DFT results

We ran r²SCAN on Mg2Au5 (C2/c, monoclinic) and found that its unscreened plasma energy of free electrons is 6.32 eV, its least unscreened plasma energy over polarisations is 5.77 eV, its plasmonic quality −ε1/ε2 at 633 nm is 1.9, its sunlight absorbed by an opaque piece is 20 %, its daylight through a 10 nm film is 34 % and its width of hyperbolic range is 0.00 eV.

We ran r²SCAN on Na4ThNp3S8 (R-3m, rhombohedral) and found that its mean Bader charge (Na) is 0.87 e, its mean Bader charge (Th) is 2.25 e, its mean Bader charge (Np) is 1.80 e and its mean Bader charge (S) is -1.39 e.